DFT results

We ran HISS on a complex of the O vacancy and In on the Hf site in monoclinic hafnium dioxide in No. 14 (O site type: 3 × Hf at mean 2.08 Å, spin polarization 0 μB at q = +1 and 1 μB at q = 0) (remark: one charge is never the lowest (negative U); the host also self-traps holes; such values missed their lab check) and found that its emission linewidth at 0 K for hole capture by the 0 charge state is 0.53 eV. We ran r²SCAN+rVV10 on the reaction Si-O + H2O → Si-OH + H-O of one molecule with one Si-O bond in amorphous SiOₓ with x = 1.5 (modelled as Si44O66) (at one 1.65 Å bond picked for a low transition state, with the attacked Si bonded to 3 O and 1 Si, and the leaving O to 2 Si at an angle of 121° to the bond) (remark: the glass is a bond-switching model) and found that its ZPVE contribution to the reactant-complex energy (w.r.t. the infinitely separated molecule and glass) is 0.10 eV and its ZPE correction to the reaction energy (from the gas-phase molecule and pristine glass) is 0.11 eV. We ran LAK on r²SCAN geometries on an O atom (bonded to 1 In, 1 Ga and 1 Zn; 2.96 Å from the defect) at an O vacancy holding one H (charge -1; as H on metal; the missing O was bonded to 1 Ga and 3 Zn; nearest metals Ga at 1.7 Å, Zn at 2.0 Å, Zn at 2.5 Å, Zn at 2.6 Å and Zn at 3.3 Å) in amorphous oxide with a metal composition of In:Ga:Zn = 1:1:4 (remark: such values missed their lab check; a learned potential made the glass; it may ionize in a larger cell; metals trap two of the electrons, and in HSE06 such forms are almost never as stable as charge +1; includes a lasting rearrangement of the glass) and found that its C_Q (e²qQ/h) of ¹⁷O is 4.65 MHz. We ran harmonic transition-state theory on r²SCAN+rVV10//rev-vdW-DF2 on MoO$_2$Cl$_2$(ads) → MoOCl$_2$(ads) + O(ads) on tetragonal MoSi$_2$(112) (Si termination, O precoverage 7.3 nm⁻²) (A = 1.24 nm²) (remark: the same calculation in rev-vdW-DF2 missed its lab check on clean surfaces' barriers; the layer has a lower arrangement that the search missed; the surface itself rearranges; may include a further rebuilding of the surface; only an estimate, as no saddle converged; may be too fast, as any rise to the separated fragments isn't counted) and found that its log₁₀ of the reaction probability per gas-surface collision at 300 °C, without blocking by the layer is 0.0.